{"formula": "amorphous GeS2", "case": "reaction Ge-S + H2S → Ge-SH + H-S of one molecule with one Ge-S bond, at one 2.26 Å bond picked as typical, with the attacked Ge bonded to 4 S, and the leaving S to 2 Ge at an angle of 82° to the bond", "xc": "r²SCAN+rVV10", "remark": "barely checked against measurements; a learned potential made the glass; probably about 0.2 eV too low, to judge by coupled cluster on molecules", "saddle-point energy (isolated molecule + pristine glass taken as zero) [eV]": 1.21, "E_a (from the molecule's lowest state next to the bond) [eV]": 0.47}
{"formula": "IrAl(110)/TaN(111)/IrAl(110) sandwich with CsCl-type IrAl and 7 atomic planes of N-terminated rock-salt TaN", "case": "bottom/middle/top, surface cell ratio 8:12:8, ε_max = 3.2%, in-plane rotation of close-packed rows between adjacent crystals 7° (lower interface), 7° (upper interface)", "xc": "r²SCAN + Landauer transport", "remark": "this method missed its lab check on sharp joins of pure metals; an idealized interface; a form of nearly equal energy has another resistance; sensitive to the Fermi level; a layer is distorted or partly rebuilt; may not be converged; tunneling, so only an order of magnitude", "resistance-area product [fΩ m²]": 1160, "average electron reflection coefficient [%]": 99.7, "Landauer G/A [×10¹⁵ S/m²]": 0.0008567}
{"formula": "a-GaZnO (Ga:Zn = 1:1)", "case": "Zn atom (bonded to 4 O at 1.97 to 1.98 Å), quenched, defect-free, sample ID 5", "xc": "HSE06 on r²SCAN geometries", "remark": "such values missed their lab check; a learned potential made the glass", "⁶⁷Zn C_Q [MHz]": 6.8}
{"formula": "4H-SiC", "case": "Sc_Si-O_i, 4H polytype, charge 0, spin 1/2, on the quasi-cubic site of Si, about Cs symmetry, nucleus: Si with 4 C at 1.83 to 1.88 Å, 1.83 Å from the atom with the most spin, mean of 2 alike", "xc": "HSE", "remark": "the isotropic part lacks core polarization", "isotropic HFCC of ²⁹Si [MHz]": 28.0, "anisotropic HF interaction constant b for ²⁹Si (defined by A∥ = a + 2b) [MHz]": -0.77}
{"formula": "atomic Cl adsorbate on the Si termination of NbSi2(10-12) after preadsorption of N(CH3)2 to a surface density of 3.9 per nm²", "case": "lateral cell area: 1.53 nm²", "xc": "optB88-vdW//rev-vdW-DF2", "remark": "the same calculation in rev-vdW-DF2 missed its lab check on clean surfaces; the surface itself rearranges", "surface binding energy of the adsorbate, E_b (negative if bound) [eV]": -3.66, "weakening of adsorption relative to the clean surface (positive if weaker) [eV]": 0.02}
{"formula": "N(CH3)3 transfer from adsorbed AlH2(N(CH3)3) to the Al-terminated Ni2Al3(10-11) surface (leaving adsorbed AlH2)", "xc": "r²SCAN+rVV10//rev-vdW-DF2", "remark": "the same calculation in rev-vdW-DF2 missed its lab check; only an estimate, as no saddle converged", "activation barrier relative to the adsorbed reactant [eV]": 0.87}
{"formula": "Cu", "sg": "Fm-3m", "case": "solute Pb on the (111) surface, unreconstructed, with the B step (close-packed, with a triangular microfacet), on the vicinal (332) surface with terraces 11.7 Å wide, one Pb per 7.6 Å of step, with Pb in place of a top-layer Cu atom at the step's foot", "xc": "GGA-PBEsol", "remark": "converged only to about 0.04 eV", "WF shift vs. the pristine surface [eV]": 0.07}
{"formula": "HF-mediated oxidation of the Si-H linkage of cluster Si(GeH3)3-H (SiGe model) by peracetic acid in H2O", "case": "3 more explicit waters, c(etchant) = 1 mol/L, etchant preassembled, oxidation in one step", "xc": "LC-ωPBE-D3(BJ)/SMD//B3LYP-D4", "remark": "this method missed its lab check", "largest free energy barrier at 25 °C measured from the reactants or any preceding minimum [kJ/mol]": 155.4, "log10 of the reaction rate per bond in 1/s from the Eyring equation at 25 °C with the preassociated etchant complex at 1 M": -14.4}
{"formula": "Si dangling bond with two Si and one O back bonds near the Si(001)/Al2O3 interface", "case": "0.6 Å into the Si from interface 1, the upper (001) face of Si against Al2O3, total charge 0, reaction: among the atoms of Si-H + HCl, a step that breaks Si-H and O-H and forms Si-Cl, Al-O and H-H", "xc": "r²SCAN", "remark": "one path at one site in one model; not checked against measurements", "initial-state energy relative to the isolated neutral passivated site and gas-phase HCl [eV]": 0.03}
{"formula": "o-HfO2", "sg": "Pca21", "case": "Si_Hf-O_i, charge -2, at a 3-fold site of O, C1 symmetry, local vibrational mode: the 3rd highest of 3 found about its light atoms", "xc": "r²SCAN", "remark": "its lab check passed, but had no case like this; may lie within the host's longitudinal optical band", "harmonic wavenumber [1/cm]": 824, "wavenumber ν̃ in the harmonic approximation (Si-30 replacing Si-28 on the defect's Si site) [1/cm]": 818, "harmonic frequency ω with the defect oxygen atom labeled as ¹⁸O instead of ¹⁶O [1/cm]": 820}
{"formula": "oxygen interstitial defect in amorphous In-Ga-Zn oxide of metal composition In:Ga:Zn = 3:1:1", "case": "site hosting a peroxo group at defect charge 0, one O neighboring Zn at 1.99 Å and In at 2.18 Å, its partner three In at 2.15, 2.24 and 2.64 Å, Fermi level at the bottom of the conduction band, with respect to 1/2 O2", "xc": "HSE", "remark": "a learned potential made the glass; not checked against measurements, and a related check on crystals missed; a single hole may be bound too weakly; one site in one model", "energy of formation for charge state -1 [eV]": 0.67}
{"formula": "α-cristobalite SiO2(101) surface with 4.9 single silanol groups per nm²", "case": "band of the O-H stretch of hydrogen-bonded OH bonded to Si (the higher in wavenumber of 2 such; one mode per cell) at the reacting site before the step Sn-O-H* + HfCl4 → Sn-O-HfCl3* + HCl (earlier: SnCl4 binds at O-H and loses Cl as HCl, then H2O replaces the grafted group's Cl with OH, releasing HCl (three times)), A_cell = 1.6 nm²", "xc": "GGA-PBEsol", "remark": "not checked against measurements; rough, from few k-points", "IR band intensity per simulation cell (sum over both field directions parallel to the surface) [km/mol]": 1200}
{"formula": "cubic RuSi", "sg": "Pm-3m", "case": "K_Si", "xc": "r²SCAN", "remark": "not checked against measurements; may not be converged with the cell's size", "heat of solution of potassium (references: bulk K and bulk Si) [eV]": 4.76}
{"formula": "gaseous SnH2(OMe)", "case": "name: dihydrido(methoxo)tin", "xc": "G0W0@ωB97X-D3(BJ)//ωB97X-D3(BJ)", "remark": "not checked against measurements", "binding energy of occupied level 7, counted from the highest, with levels of like energy grouped [eV]": 14.0, "binding energy of occupied level 8, counted from the highest, with levels of like energy grouped [eV]": 14.3, "binding energy of occupied level 9, counted from the highest, with levels of like energy grouped [eV]": 15.2, "binding energy of occupied level 10, counted from the highest, with levels of like energy grouped [eV]": 16.8, "binding energy of occupied level 11, counted from the highest, with levels of like energy grouped [eV]": 17.1, "binding energy of occupied level 12, counted from the highest, with levels of like energy grouped [eV]": 21.9}
{"formula": "RuCp2 adsorbed on GaAs(110), with one OH on each top Ga and one H on each top As", "case": "coverage 0.74 per nm², intact", "xc": "r²SCAN+rVV10", "remark": "the surface is metastable, as it has a lower form", "d_min(Ru_ads···H_surf), nonbonded [Å]": 2.61, "largest change in ruthenium-carbon bond length on adsorption [Å]": 0.020}
{"formula": "amorphous indium gallium zinc oxide with an atomic ratio of In:Ga:Zn = 2:1:3", "case": "In atom (bonded to 6 O at 2.03 to 2.45 Å), quenched, defect-free, sample ID 4", "xc": "r²SCAN", "remark": "such values missed their lab check, which had only other elements; a learned potential made the glass", "nuclear quadrupole interaction constant C_Q(¹¹⁵In) [MHz]": -330, "electric field gradient asymmetry parameter": 0.17}
{"formula": "AbA–BcB stacking of bilayer MoSSe with its Se-Mo-S sheets in Se-to-Se contact", "case": "P_⊥ = 1 GPa, sites bottom → top, anions uppercase", "xc": "LDA", "remark": "not checked against measurements", "energy of the valence band top measured from the vacuum level above [eV]": -6.018, "E_CBM − E_vac (top side) [eV]": -4.817}
{"formula": "bixbyite In2O3", "sg": "Ia-3", "case": "C on O's site next to Zn on In's site, charge +3, on the In site with 6 O at 2.13 to 2.23 Å, atom: Zn with 1 C at 1.91 Å and 3 O at 1.95 to 1.98 Å, part of the defect", "xc": "r²SCAN ΔSCF", "remark": "such values missed their lab check, which had only other elements", "Zn 2p XPS chemical shift vs. Zn on the In site (q = -1) [eV]": 1.84, "initial-state Zn 2p binding-energy shift with respect to the Zn_In defect with charge -1 [eV]": 2.82, "final-state component of the Zn 2p CLS (vs. Zn_In with q = -1) [eV]": -0.98}
{"formula": "reaction Al(MeCp)I* → AlI* + (MeCp)* on Al-terminated D023-ZrAl3(110)", "xc": "harmonic transition-state theory on optB88-vdW//rev-vdW-DF2", "remark": "the same calculation in rev-vdW-DF2 missed its lab check on barriers", "200 °C forward rate constant, log10(k/s⁻¹)": 8.0, "300 °C forward rate constant, log10(k/s⁻¹)": 8.7, "400 °C forward rate constant, log10(k/s⁻¹)": 9.3, "log10 of the reverse rate coefficient in s⁻¹ per surface site at 300 °C, for unit coverages of the reacting species": 10.5}
{"formula": "Al(C2H5)Cl adsorbed on θ-CuAl2(101) (Al/Cu-terminated)", "xc": "r²SCAN+rVV10//rev-vdW-DF2", "remark": "the same calculation in rev-vdW-DF2 missed its lab check", "formation energy taking Al(s), CH4(g), HCl(g) and H2(g) as the reference states [eV]": -0.63}
{"formula": "third transition state of the wet etch of GeO2 by aqueous F⁻, for cleavage of the Ge-O bond of the cluster Ge(OGeH3)2(OH)-OGeH3", "case": "3 further explicit waters, etchant at 1 mol/L, associative path; at this point: Ge-O breaks", "xc": "B3LYP-D4/C-PCM", "d(Ge–O) for the bond to the leaving group [Å]": 2.386, "imaginary frequency magnitude [1/cm]": 45}
{"formula": "the aqueous conversion of [Cr(C2H3O2)2(H2O)4]⁺ (octahedral, quartet, ligand bound by 2 carboxyl O) to [Cr(C2H3O2)2(H2O)3]⁺ (octahedral, quartet, ligand bound by 3 carboxyl O)", "case": "balanced by liquid water; ligand, in any protonation state: acetate", "xc": "r²SCAN-D4/SMD//B3LYP-D4 with no outer waters", "remark": "not checked against measurements", "standard free energy change ΔG° at 25 °C [kJ/mol]": 10.1}
{"formula": "Ba4Ti3O10 (Ruddlesden-Popper)", "case": "fully relaxed", "xc": "r²SCAN+rVV10", "remark": "not checked against measurements", "energy referenced to 3 perovskite BaTiO3 + 1 NaCl-type BaO [meV per formula unit]": -381.0}
{"formula": "[V(C6H4O2)(H2O)4]⁺ in aqueous solution", "case": "octahedral, triplet, ligand bound by 2 phenolic O; ligand, in any protonation state: catecholate", "xc": "ωB97M-V/SMD//B3LYP-D4 with 12 explicit outer waters", "total IAO charge of the explicit outer hydration shell [e]": 0.41}